Calculations on Ta3Se in P4/ncc with r2SCAN+rVV10 yield an exfoliation energy of 26.9 meV/Å^2.

Calculations on Tl2Se in P63/mmc with r2SCAN+rVV10 yield an exfoliation energy of 20.5 meV/Å^2 and an E_exf (no vdW term) of 8.1 meV/Å^2.